Computed values

r2SCAN run on intermetallic Hf₂FeNi [P4/mmm] finished: formation energy = -0.3 eV/atom
r2SCAN run on copper palladium germanide Cu₂PdGe [I-4m2] finished: formation energy = -0.1 eV/atom
r2SCAN run on ZrAgZn2 [Fm-3m] finished: formation energy = -0.2 eV/atom
r2SCAN run on Sr7CaTi8O24 [Pm-3m] finished: formation energy = -3.4 eV/atom
r2SCAN run on Rb₃PO₄ [Pnma] finished: formation energy = -2.4 eV/atom
r2SCAN+rVV10 run on potassium terbium uranium sulfide K₂Tb₂US₆ [C2/m] finished: formation energy = -2.1 eV/atom
r2SCAN+U run on praseodymium manganese oxide PrMn₇O₁₂ [C2/m] finished: formation energy = -2.3 eV/atom
r2SCAN+rVV10 run on thallium neptunium bromide Tl₂NpBr₈ [C2/m] finished: formation energy = -1.0 eV/atom
r2SCAN run on intermetallic PtAu₆Zn₁₀ [P-31m] finished: formation energy = -0.2 eV/atom
r2SCAN run on intermetallic Ba₃Au₂Al₇ [R-3m] finished: formation energy = -0.4 eV/atom
r2SCAN run on intermetallic WCr₂Ni₉ [P4/mmm] finished: formation energy = 0.0 eV/atom
r2SCAN+rVV10 run on Ba₁₀N₅Cl₄F [R-3m] finished: formation energy = -1.7 eV/atom
r2SCAN run on intermetallic V₆PtAl [Pm-3] finished: formation energy = -0.4 eV/atom
r2SCAN+rVV10 run on cesium lanthanum yttrium sulfide Cs₃LaY₂S₆ [C2/m] finished: formation energy = -2.2 eV/atom
r2SCAN+rVV10 run on Ca3Pd2Sb4 [C2/m] finished: formation energy = -0.9 eV/atom
r2SCAN run on rubidium calcium copper fluoride Rb₃CaCu₂F₉ [P-3m1] finished: formation energy = -2.8 eV/atom
r2SCAN+rVV10 run on barium silver selenide BaAg₂Se₂ [I4/mmm] finished: formation energy = -1.0 eV/atom
r2SCAN run on lithium nickel silicide LiNi₂Si [Fm-3m] finished: formation energy = -0.5 eV/atom
r2SCAN+rVV10 run on Rb₂HfI₅Br [I4mm] finished: formation energy = -1.5 eV/atom
r2SCAN+rVV10 run on strontium gold scandium telluride SrAuScTe₃ [Pnma] finished: formation energy = -1.2 eV/atom
r2SCAN run on CrMn2 [P-3m1] finished: formation energy = 0.0 eV/atom
r2SCAN+rVV10 run on C₃₂H₂₀Cl₄Cu₂N₂O₈ [C2/m] finished: formation energy = -0.2 eV/atom
r2SCAN run on yttrium iron boride YFe₂B₆ [Immm] finished: formation energy = -0.5 eV/atom
r2SCAN run on Na₄Cr₂O₈·3H₂O [Fdd2] finished: formation energy = -1.7 eV/atom